Computed values

zinc-blende BeS, +2% biaxial strain in the (001) plane, other dimensions held by PBEsol+D3(BJ) -> m$_{h}$* (harmonic average over directions) 0.490 m₀, strain energy per atom 7.127 meV atom⁻¹, avg. in-plane stress (+ = tension) 4.335 GPa
Al$_{3}$InP$_{3}$Sb (space group Pmm2, #25), +2% uniaxial strain along [001], other dimensions held by LDA (remark: doubtful) -> m$_{h}$* (harmonic average over directions) 0.228 m₀
GaIn$_{2}$Se$_{2}$S (space group P3m1, #156), at 0.5 GPa by HLE17 -> m$_{h}$* (harmonic average over directions) 0.411 m₀
Ag$_{3}$Na$_{3}$As$_{2}$ (space group R$\bar{3}$m, #166) by AM05 -> m$_{h}$* (harmonic average over directions) 0.268 m₀